First-principles data

Compound & Case & Functional & Remark & Harmonic vibrational wavenumber ν̃ [cm^-1] \\
\hline
low-cristobalite SiO$_2$(101) (single-silanol coverage: 4.9 nm⁻²) & loss peak (mostly the antisymmetric deformation of CH3 bonded to N) in the infrared difference spectrum (after less before, reacting groups only, field normal to the surface, 20 cm-1 line width) of the step O-Hf(C5H5)(NMe2)(OH)* + H2O → O-Hf(C5H5)(OH)2* + HNMe2 (earlier: HfCp(NMe2)3 binds at O-H and loses NMe2 as HNMe2, then H2O replaces the grafted group's NMe2 with OH, releasing HNMe2), cell area 1.6 nm² & r2SCAN+rVV10 & such values missed their lab check in r2SCAN+rVV10; the product may have lower forms & 1511 \\
β-Si$_3$N$_4$(0001) with NH$_2$ and NH coverages of 6.0 and 6.0 nm⁻² & band of the antisymmetric Si-N stretch of N bonded to Hf and two Si (one mode per cell) at the reacting site after the step N-HfCl3* + N2H4 → N-HfCl2(NHNH2)* + HCl (earlier: HfCl4 binds at N-H and loses Cl as HCl), cell area 1.5 nm² & GGA-PBEsol & such values missed their lab check in r2SCAN+rVV10; the product may have lower forms & 1041 \\